Calculated properties

| Formula | Space group | Case | Theory | Remark | Result |
|---|---|---|---|---|---|
| Br2Cl4Cs2Te | I4/mmm, no. 139 | - | N12-SX | - | theoretical Eg 3.1 eV |
| Y2GaSi2 | P4/mbm | neutral Y-on-Ga antisite, 30-atom cell | r²SCAN | - | mean outward displacement of first-shell atoms from the defect site 0.006 Å; largest host-atom relaxation distance 0.108 Å |
| CHfMoN | P31m, no. 157 | In(Mo) (3-fold site), 1/9 substitution | r2SCAN+SOC | doubtful: it includes the strain energy of another functional's geometry | substitution energy E_sub 1.7 eV |
| SrNiSn2Ge | I4mm | neutral Sr vacancy, 25-atom cell | PBEsol | - | density of electronic states g(E) within roughly 0.4 eV on either side of the Fermi level 0.393 states/eV per atom |
| Al2GaInP4 | P-4m2, no. 115 | V(Al) (q = 0) (site 2 of 3), 32 atoms per supercell, pure elements as reference | PBEsol | - | defect formation enthalpy ΔHf 3.5 eV |
| (10-10)-oriented Cu7Ni2 surface | P-31m, no. 162 | d_slab = 11.2 Å | PBEsol | - | density of electronic states g(E) within roughly 0.2 eV on either side of the Fermi level 0.673 states/eV per atom |
| AuGa2Zr | P4/mmm, no. 123 | Li(Ga), 1/16 substitution | r2SCAN+SOC | doubtful: it includes the strain energy of another functional's geometry | substitution energy E_sub 0.1 eV |
| Au3Ni3Te8 | R-3m, no. 166 | Bi(Au) (6-fold site), 1/6 substitution | PET-MAD-S 1.6 (machine-learned potential) | - | substitution energy E_sub 0.2 eV |
| (11-20)-oriented KLaSSe surface | R3m, no. 160 | d_slab = 10.8 Å | GAM | doubtful: it includes the strain energy of another functional's geometry | surface energy σ 0.6 J/m2 |
| AlAsC2Nb4 | P-6m2, no. 187 | As(Nb) (q = 0) (site 2 of 2), 32 atoms per supercell, pure elements as reference | PBEsol | - | defect formation enthalpy ΔHf 4.2 eV |
| Zr3S2Se4 | R3 | - | LDA | doubtful: it includes the strain energy of another functional's geometry | formation energy -1.5 eV atom⁻¹ |
| (11-20)-oriented InKO2 surface | P63/mmc, no. 194 | d_slab = 6.6 Å | r²SCAN | - | surface energy σ 0.9 J/m2 |
| P2SeTeY2 | P-1, no. 2 | - | HSEsol | - | theoretical Eg 0.0 eV |
| (11-20)-oriented AsLaSSr surface | R3m, no. 160 | d_slab = 6.5 Å | PBEsol | - | conduction band minimum below the vacuum level 3.1 eV |
| (110)-oriented Co4Ir3Pt surface | P4mm, no. 99 | d_slab = 9.3 Å | PBEsol | - | density of electronic states g(E) within roughly 0.2 eV on either side of the Fermi level 1.494 states/eV per atom; spin polarisation near the Fermi level -16.39 %; largest local spin magnetic moment μ_spin 1.858 μB |
| Co6Fe3AlIn2 | Immm | - | MACE-MPA-0 (machine-learned potential) | - | S-wave velocity of the polycrystalline material 3.004 km s⁻¹; Debye temperature from elastic constants 428.3 K |